Relaxed structures from a DFT study of these cases:
- an O vacancy with added Se near the interface of amorphous Al2O3 on amorphous InGaZnO4
- an O vacancy near the interface of amorphous Al2O3 on amorphous InGaZnO4

They can include metastable forms and reference structures, such as a clean host or a free molecule. Learned potentials proposed many of the starting structures, and made any amorphous part.

A periodic cell (Al52Ga20In20O157SeZn20, charge +5, net moment 1 μB), relaxed in r2SCAN:
270
Lattice="11 0 0 0 11 0 0 0 25.6374" pbc="T T T"
O 7.547 9.502 0.235
Ga 8.341 3.734 0.278
O 0.296 9.933 0.261
In 2.631 3.936 0.554
O 5.676 7.207 0.643
Zn 6.979 0.287 0.726
Zn 3.596 0.459 0.703
Ga 5.74 5.32 1.024
In 9.405 9.119 0.977
O 9.062 5.264 1.132
In 3.607 7.525 1.11
O 5.859 3.258 1.166
In 10.998 6.15 1.186
O 1.431 7.72 1.187
O 3.898 5.35 1.505
O 9.129 2.62 1.571
Zn 0.001 2.931 1.647
O 0.499 1 1.789
O 3.269 2.138 1.79
O 3.278 9.861 1.773
Zn 1.409 9.635 1.871
O 1.022 4.439 2.254
O 5.711 0.274 2.39
O 8.732 10.668 2.384
Ga 5.468 2.117 2.488
O 9.605 7.574 2.466
O 6.428 5.678 2.804
Zn 8.404 5.931 2.841
Ga 10.303 0.374 3.005
O 4.315 7.77 3.144
Zn 8.644 2.985 3.359
Ga 2.767 2.012 3.547
O 0.265 9.736 3.484
In 4.259 9.934 3.613
O 6.988 2.154 3.665
Zn 4.851 4.822 3.711
O 0.931 6.735 3.761
In 7.341 0.015 4.037
O 4.5 2.776 3.987
Ga 1.361 4.911 4.023
Ga 10.559 7.984 3.979
Zn 2.759 7.227 4.11
O 9.426 4.441 4.339
In 6.099 7.421 4.278
O 9.963 1.526 4.402
O 2.852 0.411 4.506
O 1.633 3.008 4.569
O 3.177 5.316 4.617
O 6.008 9.51 4.619
O 8.097 7.041 4.83
Zn 1.46 9.9 4.989
O 6.354 4.426 5.218
Ga 5.92 2.624 5.32
O 2.965 8.767 5.311
Zn 10.733 3.232 5.363
O 8.674 10.087 5.441
O 10.676 8.207 5.801
O 6.843 1.166 5.941
In 8.243 5.177 5.878
O 0.804 4.895 5.971
O 5.406 6.868 6.168
In 9.778 0.57 6.322
In 2.74 4.06 6.392
Zn 2.565 0.814 6.491
In 8.65 8.312 6.577
O 0.783 10.758 6.634
O 4.638 3.073 6.735
Zn 0.205 6.521 6.756
In 3.616 7.551 6.926
Zn 5.576 5.059 6.989
O 10.076 2.546 7.097
O 4.226 0.156 7.407
O 9.303 6.362 7.357
In 6.468 10.844 7.438
O 2.186 2.399 7.591
O 7.376 4.404 7.727
O 3.631 5.508 7.734
O 1.571 7.591 7.697
Ga 0.757 9.267 7.768
O 7.087 8.918 7.853
O 8.577 0.467 8.077
Ga 4.334 2.114 8.329
In 8.082 2.53 8.414
O 10.091 9.086 8.601
O 6.141 1.642 8.684
In 0.393 2.791 8.782
O 4.077 8.353 8.805
Zn 8.536 5.45 8.97
Ga 3.807 10.25 8.991
O 1.931 9.827 9.134
Ga 4.164 5.361 9.502
In 6.139 8.103 9.511
O 9.484 3.726 9.566
O 4.332 3.527 9.709
Zn 2.196 7.849 9.749
O 3.45 1.1 9.766
O 5.811 6.114 9.751
In 9.488 10.92 9.894
O 5.519 10.16 9.959
O 0.172 1.107 10.057
O 1.641 3.849 10.122
Ga 9.958 7.929 10.09
O 8.379 6.968 10.205
O 0.489 7.004 10.385
Zn 6.248 0.983 10.504
O 8.133 1.423 10.586
Zn 1.777 0.122 10.651
Ga 2.981 2.703 10.763
O 3.144 6.315 10.813
O 9.74 9.377 11.279
In 1.075 5.357 11.496
In 9.264 2.853 11.573
O 2.779 9.688 11.66
Zn 4.64 10.169 11.833
Zn 7.815 6.327 11.982
O 2.273 1.634 12.131
O 5.275 1.023 12.175
Se 5.511 4.039 12.208
Ga 4.237 7.001 12.183
O 5.526 8.383 12.172
O 3.769 3.808 12.346
O 10.754 3.963 12.357
O 7.922 4.432 12.374
O 5.586 5.706 12.592
O 9.961 1.225 12.893
Ga 0.759 1.179 13.1
Ga 9.748 8.926 13.072
O 8.162 7.851 13.152
O 0.477 8.203 13.322
Ga 2.179 9.152 13.329
O 3.141 7.468 13.496
O 1.109 5.503 13.641
Ga 6.166 1.173 13.719
Zn 2.985 2.756 13.801
Ga 6.554 8.554 13.792
O 7.595 2.28 13.996
O 1.328 10.723 14.013
Al 7.97 4.035 14.107
Al 0.149 4.086 14.139
O 1.087 2.567 14.287
O 6.455 10.369 14.271
Al 0.721 6.947 14.563
O 9.47 9.914 14.571
In 9.249 1.005 14.9
O 9.531 3.904 14.861
O 7.382 5.499 14.949
O 3.098 9.299 15.068
O 5.751 7.671 15.247
O 5.319 1.421 15.407
O 4.083 5.784 15.384
O 10.163 7.149 15.383
Al 3.589 7.564 15.375
O 3.168 3.382 15.642
Al 1.922 10.423 15.748
Al 5.763 5.778 15.811
O 1.923 6.861 15.798
O 0.755 4.288 16.012
Al 2.494 5.119 16.039
Al 8.621 6.452 15.974
Al 9.849 8.897 15.986
Al 6.218 10.969 15.998
Al 1.292 2.51 16.164
O 2.229 1.044 16.289
O 7.9 0.31 16.38
O 10.509 1.93 16.364
Al 4.641 2.751 16.441
O 8.226 8.19 16.368
O 0.423 9.628 16.424
O 5.788 4.092 16.603
Al 9.76 3.575 16.733
O 5.508 9.697 16.886
Al 6.549 8.203 16.991
O 8.919 5.16 17.144
O 8.067 2.84 17.252
O 6.641 6.361 17.349
O 3.925 7.677 17.308
Al 7.259 4.387 17.601
O 2.698 10.181 17.657
O 2.555 5.185 17.821
Al 7.937 1.218 17.908
O 4.272 1.988 17.948
Al 4.14 9.293 17.916
O 1.52 2.606 18.061
Al 2.62 1.059 18.18
Al 0.945 9.585 18.157
Al 2.728 6.858 18.358
O 10.313 3.517 18.509
O 6.452 0.56 18.603
O 1.389 7.954 18.607
Al 1.203 4.34 18.685
O 6.789 8.482 18.749
O 10.211 9.111 18.683
Al 10.911 1.834 18.832
O 0.894 0.246 18.871
O 9.361 0.876 18.857
O 0.139 5.75 18.899
Al 7.237 6.778 19.206
O 7.48 4.752 19.321
Al 9.478 5.05 19.279
Al 10.713 7.442 19.339
O 8.97 6.818 19.372
Al 5.11 1.528 19.506
O 4.557 9.341 19.661
Al 9.494 10.327 19.735
Al 6.385 9.947 19.837
O 3.356 0.881 19.891
O 3.481 6.733 19.956
O 1.927 4.254 20.364
O 5.967 6.385 20.378
O 0.503 1.945 20.537
O 6.01 2.807 20.466
O 7.989 10.223 20.54
Al 1.005 0.209 20.797
Al 6.163 4.623 20.819
Al 4.861 7.757 20.774
O 5.586 0.358 20.883
O 2.08 9.767 20.873
O 9.823 4.686 20.984
Al 3.777 10.471 20.988
Al 2.987 5.494 21.099
O 0.124 7.468 21.059
O 10.456 10.423 21.155
Al 1.368 3.038 21.541
O 6.228 8.785 21.468
O 4.41 4.583 21.668
Al 6.62 1.665 21.842
Al 1.685 8.179 21.806
Al 0.098 5.784 21.878
O 3.635 8.258 22.029
O 1.87 6.298 22.199
Al 7.614 9.629 22.17
O 8.287 2.349 22.272
O 7.22 4.861 22.311
Al 8.896 4.19 22.421
O 2.741 2.464 22.546
O 1.042 0.474 22.604
O 0.522 4.025 22.69
O 3.903 10.946 22.785
Al 10.636 10.254 22.932
O 7.013 0.121 23.034
Al 4.174 3.398 22.96
O 9.085 9.093 23.031
O 9.807 5.926 23.136
O 5.631 2.41 23.157
O 0.799 8.867 23.309
Al 2.518 0.866 23.355
O 5.055 6.449 23.629
Al 6.619 5.783 23.705
Al 4.162 7.915 23.657
Al 9.311 7.466 23.777
Al 5.38 10.844 23.771
Al 8.727 1.71 23.883
O 10.034 0.547 24.244
O 9.377 3.526 24.226
O 7.611 7.183 24.221
O 5.368 9.139 24.257
Al 0.157 3.961 24.373
O 4.093 3.511 24.735
O 2.864 8.069 24.82
O 2.202 0.546 25.023
Al 5.744 2.646 25.031
Al 1.078 8.401 25.033
O 6.758 4.642 25.107
O 7.524 1.971 25.193
O 10.311 7.664 25.247
Al 6.559 8.237 25.195
O 5.226 0.817 25.274
O 1.063 5.161 25.283
O 0.677 2.608 25.397
Al 0.491 0.77 25.525

A periodic cell (Al52Ga20In20O157SeZn20, charge +6), relaxed in r2SCAN:
270
Lattice="11 0 0 0 11 0 0 0 25.6374" pbc="T T T"
Ga 8.346 3.723 0.291
O 7.543 9.484 0.257
O 0.294 9.916 0.289
In 2.623 3.9 0.537
Zn 6.975 0.274 0.691
Zn 3.598 0.427 0.69
O 5.668 7.203 0.68
Ga 5.78 5.32 1.013
In 9.398 9.093 1.007
In 3.591 7.505 1.14
O 5.873 3.246 1.161
O 9.029 5.263 1.171
In 10.97 6.134 1.184
O 1.417 7.69 1.216
O 3.919 5.296 1.534
O 9.139 2.611 1.584
Zn 0.01 2.917 1.653
O 0.518 0.99 1.806
O 3.268 2.113 1.768
O 3.283 9.828 1.776
Zn 1.408 9.601 1.89
O 0.998 4.447 2.267
O 5.724 0.245 2.389
O 8.759 10.638 2.412
Ga 5.507 2.091 2.476
O 9.598 7.567 2.526
O 6.404 5.626 2.844
Zn 8.402 5.915 2.902
Ga 10.32 0.364 3.017
O 4.265 7.713 3.193
Zn 8.642 2.999 3.365
Ga 2.784 1.97 3.525
Zn 4.644 4.799 3.458
O 0.284 9.723 3.529
In 4.32 9.888 3.582
O 7.011 2.12 3.653
O 4.511 2.792 3.946
O 0.908 6.737 3.858
Ga 1.307 4.902 4.034
Ga 10.551 7.995 4.042
In 7.351 10.952 4.035
Zn 2.731 7.224 4.221
In 6.064 7.295 4.334
O 9.968 1.496 4.426
O 9.443 4.429 4.369
O 2.918 0.374 4.499
O 1.641 2.958 4.548
O 3.136 5.286 4.603
O 6.047 9.398 4.581
O 8.093 6.99 4.903
Zn 1.547 9.897 4.961
Ga 5.938 2.591 5.277
O 6.461 4.349 5.325
Zn 10.732 3.177 5.356
O 2.978 8.724 5.451
O 8.672 10.042 5.481
O 6.746 1.048 5.873
O 10.691 8.188 5.898
O 0.801 4.816 5.991
In 8.274 5.131 5.958
O 5.398 6.765 6.248
In 9.806 0.528 6.327
In 2.762 3.967 6.301
Zn 2.58 0.732 6.501
In 8.624 8.273 6.615
O 0.802 10.714 6.625
O 4.634 2.995 6.698
Zn 0.222 6.441 6.768
Zn 5.559 4.935 7.029
In 3.651 7.487 7.045
O 10.072 2.527 7.116
O 4.228 0.068 7.431
O 9.337 6.334 7.422
In 6.498 10.79 7.438
O 2.204 2.345 7.576
O 3.57 5.407 7.748
Ga 0.722 9.148 7.662
O 1.577 7.478 7.764
O 7.362 4.434 7.903
O 7.092 8.868 7.942
O 8.585 0.464 8.065
Ga 4.337 1.99 8.274
In 8.112 2.535 8.438
O 6.164 1.6 8.638
O 10.07 9.092 8.586
In 0.45 2.804 8.752
O 4.22 8.231 8.942
Zn 8.672 5.425 9.032
Ga 3.829 10.138 9.012
O 1.938 9.696 9.079
Ga 3.447 5.052 9.525
O 4.341 3.374 9.632
O 9.606 3.744 9.591
In 6.225 8.187 9.733
O 3.394 0.976 9.752
Zn 1.992 7.826 9.8
In 9.523 10.961 9.867
O 1.828 3.96 10.032
O 5.54 10.209 9.98
O 0.228 1.129 10.053
Ga 9.769 7.968 10.061
O 8.106 7.021 10.201
O 5.24 5.661 10.349
O 0.209 6.922 10.349
Zn 6.278 1.024 10.485
O 8.166 1.492 10.536
Zn 1.741 0.037 10.569
Ga 3.084 2.566 10.778
O 2.86 6.368 10.852
O 9.659 9.413 11.258
In 0.954 5.383 11.515
In 9.302 2.857 11.605
Se 5.502 4.442 11.581
O 2.748 9.727 11.65
Zn 4.601 10.231 11.813
O 5.539 8.352 12.022
O 5.253 1.077 12.113
O 3.902 3.912 12.126
Ga 4.22 6.953 12.134
O 2.372 1.727 12.22
Zn 7.91 6.393 12.159
O 10.958 3.767 12.326
O 8.135 4.537 12.358
O 5.611 5.69 12.762
O 9.996 1.211 12.878
Ga 0.808 1.24 13.104
O 8.17 7.98 13.146
Ga 9.771 9.046 13.083
O 0.467 8.262 13.326
Ga 2.182 9.18 13.336
O 3.191 7.517 13.462
O 0.919 5.591 13.622
Ga 6.137 1.25 13.66
Zn 3.051 2.895 13.743
Ga 6.522 8.605 13.741
O 7.564 2.365 13.874
O 1.349 10.764 14.002
Al 7.996 4.099 14.075
Al 0.172 4.08 14.156
O 6.403 10.417 14.187
O 1.141 2.591 14.315
Al 0.657 7.012 14.6
O 9.478 9.993 14.593
O 9.544 3.837 14.835
In 9.258 1.085 14.888
O 7.444 5.575 14.908
O 3.106 9.33 15.055
O 5.745 7.72 15.192
O 5.317 1.47 15.352
O 4.096 5.833 15.395
O 10.135 7.23 15.448
Al 3.603 7.599 15.358
O 3.208 3.446 15.596
Al 5.794 5.812 15.737
Al 1.945 10.471 15.741
O 1.931 6.89 15.755
Al 6.199 0.002 15.925
O 0.776 4.319 16.001
Al 2.513 5.163 16.045
Al 8.584 6.536 16.048
Al 9.839 8.981 16.029
Al 1.321 2.537 16.166
O 7.868 0.376 16.323
O 2.278 1.086 16.288
O 10.538 1.946 16.378
Al 4.666 2.796 16.408
O 8.202 8.296 16.373
O 0.445 9.68 16.411
O 5.835 4.129 16.534
Al 9.774 3.587 16.734
O 5.503 9.751 16.857
Al 6.53 8.256 16.978
O 8.937 5.172 17.121
O 8.082 2.856 17.248
O 6.7 6.409 17.272
O 3.945 7.714 17.302
Al 7.277 4.404 17.574
O 2.714 10.215 17.647
O 2.564 5.222 17.82
Al 7.936 1.228 17.888
O 4.313 2.04 17.924
Al 4.153 9.332 17.916
O 1.542 2.637 18.056
Al 0.965 9.616 18.14
Al 2.65 1.099 18.168
Al 2.75 6.892 18.361
O 10.327 3.538 18.505
O 6.468 0.571 18.611
O 1.404 7.984 18.594
O 10.216 9.133 18.64
Al 1.215 4.366 18.686
O 6.757 8.498 18.741
O 9.367 0.88 18.829
Al 10.92 1.848 18.817
O 0.909 0.268 18.869
O 0.147 5.774 18.887
Al 7.239 6.803 19.198
O 7.472 4.795 19.29
Al 9.487 5.076 19.262
O 8.976 6.849 19.335
Al 10.727 7.467 19.319
Al 5.138 1.564 19.491
O 4.557 9.372 19.666
Al 9.499 10.336 19.717
Al 6.386 9.973 19.838
O 3.387 0.924 19.865
O 3.485 6.755 19.96
O 1.929 4.272 20.366
O 5.972 6.412 20.377
O 0.503 1.958 20.528
O 6.031 2.835 20.463
O 7.999 10.218 20.531
Al 1 0.222 20.793
Al 6.167 4.648 20.816
Al 4.859 7.782 20.78
O 5.598 0.39 20.884
O 2.101 9.797 20.881
O 9.816 4.717 20.97
O 0.134 7.492 21.043
Al 3.789 10.524 20.971
Al 2.987 5.513 21.104
O 10.461 10.418 21.142
Al 1.364 3.051 21.537
O 6.221 8.811 21.475
O 4.413 4.604 21.671
Al 6.63 1.686 21.843
Al 1.694 8.195 21.808
Al 0.091 5.806 21.867
O 3.629 8.238 22.048
O 1.857 6.303 22.202
Al 7.622 9.639 22.165
O 8.301 2.36 22.279
O 7.228 4.874 22.307
Al 8.91 4.205 22.418
O 1.032 0.488 22.6
O 2.736 2.477 22.55
O 0.494 4.022 22.684
O 3.905 10.96 22.776
Al 10.638 10.255 22.926
O 7.019 0.126 23.036
Al 4.176 3.409 22.956
O 9.087 9.097 23.032
O 9.803 5.939 23.13
O 5.638 2.427 23.156
O 0.801 8.872 23.319
Al 2.513 0.869 23.351
Al 6.626 5.783 23.705
O 5.058 6.444 23.676
Al 4.151 7.903 23.676
Al 9.304 7.472 23.783
Al 5.381 10.835 23.76
Al 8.738 1.712 23.887
O 9.381 3.529 24.246
O 7.607 7.185 24.236
O 10.041 0.542 24.255
O 5.354 9.136 24.274
Al 0.162 3.945 24.373
O 4.098 3.513 24.735
O 2.855 8.045 24.848
O 2.2 0.522 25.016
Al 5.746 2.641 25.024
Al 1.071 8.392 25.043
O 6.771 4.641 25.108
O 7.529 1.964 25.196
Al 6.545 8.228 25.209
O 5.227 0.811 25.266
O 1.06 5.145 25.293
O 10.304 7.654 25.261
O 0.692 2.595 25.404
Al 0.495 0.75 25.531

A periodic cell (Al52Ga20In20O157SeZn20, charge +4), relaxed in r2SCAN:
270
Lattice="11 0 0 0 11 0 0 0 25.6374" pbc="T T T"
O 7.549 9.521 0.221
O 0.292 9.945 0.245
Ga 8.326 3.755 0.279
In 2.615 3.948 0.547
O 5.679 7.215 0.635
Zn 3.598 0.487 0.722
Zn 6.992 0.302 0.764
Ga 5.71 5.326 1.036
In 9.403 9.139 0.968
O 9.043 5.283 1.13
In 3.603 7.548 1.108
O 5.842 3.273 1.168
In 10.99 6.163 1.196
O 1.422 7.742 1.171
O 3.863 5.391 1.434
O 9.118 2.634 1.558
Zn 10.991 2.933 1.647
O 0.475 1.003 1.775
O 3.251 2.162 1.796
O 3.277 9.882 1.776
Zn 1.408 9.66 1.863
O 1.006 4.442 2.237
O 5.709 0.311 2.403
O 9.579 7.586 2.444
O 8.705 10.698 2.361
Ga 5.47 2.154 2.514
O 6.397 5.675 2.809
Zn 8.373 5.942 2.846
Ga 10.283 0.381 3.003
O 4.304 7.79 3.137
Zn 8.648 2.998 3.352
O 0.249 9.747 3.46
Ga 2.763 2.027 3.558
In 4.22 9.947 3.643
O 6.981 2.209 3.685
O 0.927 6.741 3.7
Zn 4.89 4.842 3.823
Ga 10.556 7.984 3.939
In 7.317 0.052 4.045
O 4.493 2.786 4.007
Ga 1.346 4.918 4.006
Zn 2.758 7.222 4.113
O 9.414 4.472 4.313
In 6.064 7.451 4.304
O 9.95 1.546 4.386
O 2.812 0.418 4.501
O 1.609 3.022 4.552
O 3.157 5.316 4.587
O 5.989 9.541 4.618
O 8.057 7.043 4.818
Zn 1.398 9.871 5.017
O 6.317 4.478 5.283
O 2.93 8.772 5.296
Ga 5.908 2.666 5.369
Zn 10.722 3.251 5.362
O 8.684 10.109 5.396
O 10.654 8.202 5.746
O 6.824 1.179 5.934
O 0.778 4.921 5.936
In 8.244 5.177 5.874
O 5.308 6.907 6.161
In 9.76 0.592 6.318
In 2.724 4.071 6.384
Zn 2.545 0.812 6.49
In 8.649 8.329 6.537
O 0.747 10.755 6.645
O 4.613 3.092 6.738
Zn 0.196 6.541 6.753
In 3.522 7.566 6.967
O 10.052 2.562 7.08
Zn 5.62 5.202 7.15
O 9.289 6.386 7.349
O 4.22 0.141 7.364
In 6.448 10.856 7.436
O 2.135 2.4 7.554
O 7.438 4.36 7.695
O 3.476 5.534 7.712
O 1.505 7.635 7.7
O 7.074 8.92 7.784
Ga 0.73 9.295 7.826
O 8.549 0.455 8.059
Ga 4.341 2.145 8.323
In 8.093 2.516 8.441
O 10.05 9.076 8.619
O 6.141 1.649 8.681
In 0.386 2.815 8.767
O 4.024 8.393 8.833
Zn 8.529 5.438 8.958
Ga 3.819 10.293 8.979
O 1.913 9.898 9.138
O 5.769 6.066 9.22
In 6.11 8.074 9.411
Ga 4.076 5.359 9.465
O 4.267 3.548 9.623
O 9.492 3.734 9.575
O 3.509 1.102 9.735
O 5.56 10.143 9.926
In 9.431 10.888 9.886
O 0.07 1.122 9.973
Zn 2.235 8.031 10.007
O 1.63 3.858 10.125
Ga 9.925 7.9 10.1
O 8.332 6.938 10.212
O 0.501 7.059 10.439
Zn 6.214 1.021 10.515
Zn 1.732 0.196 10.578
O 8.123 1.412 10.601
Ga 3.022 2.736 10.786
O 3.182 6.339 10.82
O 9.709 9.353 11.287
In 1.087 5.363 11.48
In 9.321 2.812 11.562
O 2.772 9.548 11.596
Zn 4.641 10.104 11.783
O 2.174 1.539 11.938
Zn 7.732 6.289 12
O 5.271 0.928 12.191
Ga 4.293 6.916 12.235
O 5.531 8.361 12.191
O 3.78 3.793 12.28
Se 5.685 3.924 12.296
O 5.724 5.731 12.331
O 10.731 4.024 12.364
O 7.939 4.358 12.387
O 10.056 1.252 12.929
Ga 0.862 1.194 13.134
Ga 9.758 8.878 13.068
O 8.177 7.803 13.182
O 0.508 8.177 13.323
Ga 2.214 9.123 13.32
O 3.172 7.423 13.52
Ga 6.148 1.154 13.733
O 1.188 5.459 13.663
Ga 6.564 8.537 13.793
Zn 3.02 3.252 13.868
O 7.639 2.183 14.034
O 1.385 10.703 14.015
Al 7.929 3.961 14.119
Al 0.141 4.081 14.131
O 1.206 2.625 14.263
O 6.485 10.342 14.294
Al 0.768 6.92 14.554
O 9.501 9.878 14.564
In 9.275 0.965 14.893
O 9.524 3.903 14.858
O 7.381 5.457 14.96
O 3.126 9.273 15.074
O 5.758 7.638 15.256
O 5.348 1.392 15.449
O 4.083 5.75 15.401
O 10.198 7.113 15.362
Al 3.616 7.544 15.385
Al 1.951 10.404 15.749
O 3.156 3.398 15.766
Al 5.771 5.742 15.82
O 1.937 6.86 15.825
Al 8.654 6.408 15.93
O 0.743 4.285 16.04
Al 9.874 8.86 15.973
Al 6.262 10.941 16.007
Al 2.483 5.135 16.11
Al 1.335 2.51 16.168
O 2.235 1.023 16.312
O 10.547 1.927 16.334
O 7.944 0.263 16.406
O 8.253 8.138 16.36
O 0.443 9.603 16.426
Al 4.661 2.717 16.468
O 5.797 4.064 16.629
Al 9.791 3.569 16.72
O 5.536 9.671 16.89
Al 6.574 8.171 16.987
O 8.933 5.151 17.146
O 8.091 2.824 17.247
O 3.936 7.658 17.326
O 6.631 6.336 17.368
Al 7.279 4.369 17.601
O 2.715 10.158 17.669
Al 7.956 1.204 17.909
O 2.552 5.194 17.875
Al 4.165 9.279 17.916
O 4.276 1.962 17.974
O 1.533 2.599 18.079
Al 2.626 1.04 18.194
Al 0.954 9.572 18.16
Al 2.74 6.866 18.392
O 10.324 3.507 18.513
O 6.469 0.551 18.611
O 1.392 7.945 18.629
Al 1.196 4.33 18.707
O 6.812 8.469 18.747
O 10.22 9.103 18.694
Al 10.927 1.827 18.836
O 0.906 0.236 18.875
O 9.379 0.872 18.865
O 0.135 5.742 18.911
Al 7.241 6.761 19.2
O 7.494 4.729 19.326
Al 9.479 5.038 19.284
Al 10.71 7.434 19.349
O 8.971 6.806 19.388
Al 5.115 1.505 19.521
O 4.575 9.325 19.664
Al 9.504 10.323 19.74
Al 6.4 9.933 19.834
O 3.357 0.856 19.913
O 3.49 6.733 19.986
O 1.921 4.256 20.386
O 5.973 6.37 20.375
O 0.511 1.938 20.543
O 6.011 2.793 20.474
O 8 10.219 20.545
Al 1.019 0.203 20.801
Al 6.168 4.609 20.82
Al 4.879 7.746 20.788
O 5.597 0.339 20.892
O 2.077 9.752 20.874
O 9.827 4.674 20.991
Al 3.781 10.436 21.006
Al 2.991 5.487 21.118
O 0.125 7.458 21.069
O 10.465 10.424 21.16
O 6.248 8.769 21.469
Al 1.366 3.031 21.555
O 4.413 4.569 21.67
Al 6.623 1.654 21.848
Al 1.684 8.177 21.812
Al 0.102 5.776 21.885
O 3.649 8.291 22.028
O 1.879 6.304 22.213
Al 7.619 9.628 22.175
O 8.286 2.348 22.274
O 7.217 4.859 22.315
Al 8.89 4.189 22.425
O 2.742 2.458 22.547
O 1.052 0.469 22.609
O 0.527 4.028 22.699
O 3.91 10.947 22.797
Al 10.639 10.257 22.936
O 7.021 0.121 23.041
Al 4.177 3.385 22.961
O 9.09 9.095 23.033
O 9.806 5.926 23.136
O 5.631 2.397 23.161
O 0.799 8.867 23.308
Al 2.525 0.865 23.365
O 5.051 6.462 23.593
Al 6.61 5.789 23.705
Al 4.167 7.932 23.657
Al 9.31 7.466 23.779
Al 5.388 10.855 23.787
Al 8.719 1.716 23.89
O 10.033 0.558 24.238
O 9.367 3.534 24.224
O 7.607 7.188 24.215
O 5.377 9.146 24.255
Al 0.143 3.974 24.378
O 4.085 3.502 24.731
O 2.867 8.088 24.812
O 2.204 0.56 25.032
Al 5.737 2.649 25.041
Al 1.076 8.407 25.033
O 6.74 4.649 25.104
O 7.517 1.981 25.196
O 10.306 7.673 25.244
Al 6.566 8.246 25.198
O 5.227 0.823 25.286
O 1.042 5.18 25.278
O 0.671 2.619 25.391
Al 0.489 0.781 25.522
